Computed values

[rev-vdW-DF2] CHCCH2O/Co(0001): adsorbate net charge from Bader charge analysis = -1.23 e, work function change upon adsorption at one adsorbate per 0.85 nm² = -0.71 eV, highest harmonic wavenumber of the adsorbate = 2985 1/cm
[r2SCAN+rVV10] CpH adsorbed on bare CoSi2(111), ending in a Si-Co-Si trilayer, undissociated, 0.91 molecules/nm²: Q_Bader(adsorbate), net = -1.23 e, adsorbate-induced work function change = -0.91 eV
[r2SCAN+rVV10] tBuOH adsorbed on Ru(0001), with a quarter layer of O in hcp hollows (2×2), undissociated, 0.99 molecules/nm²: Q_Bader(adsorbate), net = 0.07 e, adsorbate-induced work function change = -1.06 eV
[r2SCAN+rVV10] Zr(NEtMe)4 adsorbed on α-cristobalite SiO2(101) with 4.9 Si-CH3 per nm², coverage 0.61 per nm², intact: Q_Bader(adsorbate), net = 0.01 e, ΔE_vac on adsorption = 0.08 eV
[rev-vdW-DF2] COOH on Al-terminated Al3Ti(110): adsorbate net charge from Bader charge analysis = -0.96 e, work function change upon adsorption at one adsorbate per 1.4 nm² = -0.01 eV, highest harmonic wavenumber of the adsorbate = 3595 1/cm
[rev-vdW-DF2] atomic O adsorbed on Al-terminated RuAl(100) precovered with 20.5 O per nm², 1.07 nm² cell (remark: the surface itself rearranges; an adsorbed state may be short-lived; the layer has a lower arrangement that the search missed; may include a further rebuilding of the surface): adsorbate net charge from Bader charge analysis = -1.36 e, change in work function due to adsorption = 0.45 eV, highest harmonic wavenumber of the adsorbate = 552 1/cm
[rev-vdW-DF2] CH2CHC adsorbed on Si-terminated t-MoSi2(112): adsorbate net charge from Bader charge analysis = -2.16 e, work function change upon adsorption at one adsorbate per 1.24 nm² = -0.26 eV, highest harmonic wavenumber of the adsorbate = 3031 1/cm
[r2SCAN+rVV10] 3-hexyne adsorbed on diamond(100)-(2×1), with one H on each dimer atom, undissociated, 0.99 molecules/nm²: Q_Bader(adsorbate), net = -0.01 e, ΔE_vac on adsorption = -0.03 eV
[r2SCAN+rVV10] tBuOH adsorbed on bare cubic TaN(100), distorted, coverage 0.65 per nm², intact (remark: the thin slab distorts; the surface is metastable, as it has a lower form): Q_Bader(adsorbate), net = -0.02 e, adsorbate-induced work function change = -0.69 eV
[rev-vdW-DF2] TaCp adsorbed on Si-terminated TaSi2(10-12): adsorbate net charge from Bader charge analysis = 0.73 e, work function change upon adsorption at one adsorbate per 1.53 nm² = -0.63 eV, highest harmonic wavenumber of the adsorbate = 3159 1/cm
[rev-vdW-DF2] CHC adsorbed on Mo(321): adsorbate net charge from Bader charge analysis = -1.43 e, work function change upon adsorption at one adsorbate per 1.11 nm² = -0.02 eV, highest harmonic wavenumber of the adsorbate = 2928 1/cm
[r2SCAN+rVV10] TiCl4/α-Al2O3(0001) adsorption system, fluorinated surface with 15.3 bridging fluorine atoms/nm², undissociated, 0.73 molecules/nm²: Q_Bader(adsorbate), net = 0.02 e, ΔE_vac on adsorption = 0.02 eV